{"compound": "AgScTe2O8", "space_group": "Cmmm", "system": "T/K = 600", "method": "DFT (r2SCAN)", "lattice thermal conductivity along the a axis within a single 100 nm grain [W/m-K]": 3.1, "lattice contribution to the thermal conductivity along b within one grain of size 100 nm [W/m-K]": 1.6, "c-axis κ_ph within one 100 nm crystallite [W/m-K]": 3.6}
{"compound": "PdSO4", "space_group": "P42/m", "system": "T/K = 600", "method": "DFT (r2SCAN)", "lattice thermal conductivity along the a axis within a single 100 nm grain [W/m-K]": 4.5, "lattice contribution to the thermal conductivity along b within one grain of size 100 nm [W/m-K]": 4.5, "c-axis κ_ph within one 100 nm crystallite [W/m-K]": 5.2}
{"compound": "In2AlMoO6", "space_group": "R3", "system": "T/K = 600", "method": "r2SCAN+U", "lattice thermal conductivity along the a axis within a single 100 nm grain [W/m-K]": 3.7, "lattice contribution to the thermal conductivity along b within one grain of size 100 nm [W/m-K]": 3.7, "c-axis κ_ph within one 100 nm crystallite [W/m-K]": 3.4}
{"compound": "WTeSe", "space_group": "C2/m", "system": "at 600 K", "method": "r2SCAN+rVV10", "remark": "metallic, and in good metals electrons carry most of the heat; the lattice part leaves out scattering by electrons, so may be too high", "lattice thermal conductivity along the a axis within a single 100 nm grain [W/m-K]": 1.3, "lattice contribution to the thermal conductivity along b within one grain of size 100 nm [W/m-K]": 3.8, "c-axis κ_ph within one 100 nm crystallite [W/m-K]": 5.8}